DFT results

Task: estimate the r2SCAN+rVV10 result for amorphous Si90H10 (mass density 2.382 g cm⁻³) (remark: a learned potential made the glass).
Answer: phonon heat capacity C_v(100 K) in the harmonic approximation 0.302 J/g·K, phonon heat capacity C_v(150 K) in the harmonic approximation 0.468 J/g·K, phonon heat capacity C_v(200 K) in the harmonic approximation 0.595 J/g·K, phonon heat capacity C_v(250 K) in the harmonic approximation 0.686 J/g·K, phonon heat capacity C_v(300 K) in the harmonic approximation 0.749 J/g·K and phonon heat capacity C_v(400 K) in the harmonic approximation 0.826 J/g·K

Q: What does r2SCAN give for amorphous Mg56Cu23P21 (remark: a learned potential made the glass; the alloy has partly unmixed)?
A: The phonon heat capacity C_v(500 K) in the harmonic approximation is 0.695 J/g·K and the phonon heat capacity C_v(600 K) in the harmonic approximation is 0.702 J/g·K.

Task: estimate the r2SCAN+rVV10 result for amorphous Ge32As24Te44 (remark: a learned potential made the glass).
Answer: phonon heat capacity C_v(500 K) in the harmonic approximation 0.253 J/g·K and phonon heat capacity C_v(600 K) in the harmonic approximation 0.254 J/g·K

Task: estimate the r2SCAN+rVV10 result for amorphous Ge26As17Sb13Se44 (remark: a learned potential made the glass).
Answer: phonon heat capacity C_v(100 K) in the harmonic approximation 0.212 J/g·K, phonon heat capacity C_v(150 K) in the harmonic approximation 0.253 J/g·K, phonon heat capacity C_v(200 K) in the harmonic approximation 0.272 J/g·K, phonon heat capacity C_v(250 K) in the harmonic approximation 0.283 J/g·K, phonon heat capacity C_v(300 K) in the harmonic approximation 0.289 J/g·K and phonon heat capacity C_v(400 K) in the harmonic approximation 0.295 J/g·K

Q: What does r2SCAN give for Ti43Zr30Si27 glass (remark: a learned potential made the glass)?
A: The phonon heat capacity C_v(100 K) in the harmonic approximation is 0.236 J/g·K, the phonon heat capacity C_v(150 K) in the harmonic approximation is 0.321 J/g·K, the phonon heat capacity C_v(200 K) in the harmonic approximation is 0.367 J/g·K, the phonon heat capacity C_v(250 K) in the harmonic approximation is 0.393 J/g·K, the phonon heat capacity C_v(300 K) in the harmonic approximation is 0.408 J/g·K and the phonon heat capacity C_v(400 K) in the harmonic approximation is 0.425 J/g·K.

Q: What does r2SCAN give for Zr63Ti27Al10 glass (remark: a learned potential made the glass)?
A: The phonon heat capacity C_v(100 K) in the harmonic approximation is 0.227 J/g·K, the phonon heat capacity C_v(150 K) in the harmonic approximation is 0.279 J/g·K, the phonon heat capacity C_v(200 K) in the harmonic approximation is 0.303 J/g·K, the phonon heat capacity C_v(250 K) in the harmonic approximation is 0.316 J/g·K, the phonon heat capacity C_v(300 K) in the harmonic approximation is 0.323 J/g·K and the phonon heat capacity C_v(400 K) in the harmonic approximation is 0.331 J/g·K.

Q: What does r2SCAN give for Fe83P10C7 glass (remark: a learned potential made the glass; some cells are partly ordered)?
A: The phonon heat capacity C_v(100 K) in the harmonic approximation is 0.244 J/g·K, the phonon heat capacity C_v(150 K) in the harmonic approximation is 0.338 J/g·K, the phonon heat capacity C_v(200 K) in the harmonic approximation is 0.391 J/g·K, the phonon heat capacity C_v(250 K) in the harmonic approximation is 0.422 J/g·K, the phonon heat capacity C_v(300 K) in the harmonic approximation is 0.442 J/g·K and the phonon heat capacity C_v(400 K) in the harmonic approximation is 0.464 J/g·K.

Q: What does r2SCAN+rVV10 give for amorphous 54ZnO–26GeO2–20WO3 (mol%) (remark: a learned potential made the glass)?
A: The phonon heat capacity C_v(100 K) in the harmonic approximation is 0.201 J/g·K, the phonon heat capacity C_v(150 K) in the harmonic approximation is 0.282 J/g·K, the phonon heat capacity C_v(200 K) in the harmonic approximation is 0.342 J/g·K, the phonon heat capacity C_v(250 K) in the harmonic approximation is 0.388 J/g·K, the phonon heat capacity C_v(300 K) in the harmonic approximation is 0.422 J/g·K and the phonon heat capacity C_v(400 K) in the harmonic approximation is 0.469 J/g·K.

Q: What does r2SCAN+rVV10 give for amorphous B42C41Si10H7 (mass density 2.721 g cm⁻³) (remark: a learned potential made the glass; the glass is under strong stress)?
A: The phonon heat capacity C_v(500 K) in the harmonic approximation is 1.37 J/g·K and the phonon heat capacity C_v(600 K) in the harmonic approximation is 1.52 J/g·K.

Q: What does r2SCAN+rVV10 give for amorphous 57.1SiO2–33BaO–9.9B2O3 (mol%) (remark: a learned potential made the glass)?
A: The phonon heat capacity C_v(500 K) in the harmonic approximation is 0.631 J/g·K and the phonon heat capacity C_v(600 K) in the harmonic approximation is 0.667 J/g·K.

Task: estimate the r2SCAN+rVV10 result for amorphous Ge16In12Se72 (remark: a learned potential made the glass).
Answer: phonon heat capacity C_v(500 K) in the harmonic approximation 0.297 J/g·K and phonon heat capacity C_v(600 K) in the harmonic approximation 0.299 J/g·K

Q: What does r2SCAN+rVV10 give for amorphous Si51Sr30Al19 oxynitride with 19% N (remark: a learned potential made the glass)?
A: The phonon heat capacity C_v(100 K) in the harmonic approximation is 0.236 J/g·K, the phonon heat capacity C_v(150 K) in the harmonic approximation is 0.351 J/g·K, the phonon heat capacity C_v(200 K) in the harmonic approximation is 0.446 J/g·K, the phonon heat capacity C_v(250 K) in the harmonic approximation is 0.524 J/g·K, the phonon heat capacity C_v(300 K) in the harmonic approximation is 0.587 J/g·K and the phonon heat capacity C_v(400 K) in the harmonic approximation is 0.679 J/g·K.

Task: estimate the r2SCAN+rVV10 result for amorphous As30Ge20Te50 (remark: a learned potential made the glass).
Answer: phonon heat capacity C_v(100 K) in the harmonic approximation 0.187 J/g·K, phonon heat capacity C_v(150 K) in the harmonic approximation 0.215 J/g·K, phonon heat capacity C_v(200 K) in the harmonic approximation 0.228 J/g·K, phonon heat capacity C_v(250 K) in the harmonic approximation 0.234 J/g·K, phonon heat capacity C_v(300 K) in the harmonic approximation 0.238 J/g·K and phonon heat capacity C_v(400 K) in the harmonic approximation 0.242 J/g·K

Task: estimate the r2SCAN+rVV10 result for amorphous Al78Zr22 oxide (remark: a learned potential made the glass).
Answer: phonon heat capacity C_v(100 K) in the harmonic approximation 0.198 J/g·K, phonon heat capacity C_v(150 K) in the harmonic approximation 0.343 J/g·K, phonon heat capacity C_v(200 K) in the harmonic approximation 0.470 J/g·K, phonon heat capacity C_v(250 K) in the harmonic approximation 0.573 J/g·K, phonon heat capacity C_v(300 K) in the harmonic approximation 0.652 J/g·K and phonon heat capacity C_v(400 K) in the harmonic approximation 0.760 J/g·K

Q: What does r2SCAN+rVV10 give for amorphous Sb46Te54 (remark: a learned potential made the glass)?
A: The phonon heat capacity C_v(500 K) in the harmonic approximation is 0.198 J/g·K and the phonon heat capacity C_v(600 K) in the harmonic approximation is 0.199 J/g·K.

Task: estimate the r2SCAN+rVV10 result for amorphous In71Ga16Zn13 oxide (remark: a learned potential made the glass).
Answer: phonon heat capacity C_v(100 K) in the harmonic approximation 0.175 J/g·K, phonon heat capacity C_v(150 K) in the harmonic approximation 0.254 J/g·K, phonon heat capacity C_v(200 K) in the harmonic approximation 0.313 J/g·K, phonon heat capacity C_v(250 K) in the harmonic approximation 0.357 J/g·K, phonon heat capacity C_v(300 K) in the harmonic approximation 0.387 J/g·K and phonon heat capacity C_v(400 K) in the harmonic approximation 0.425 J/g·K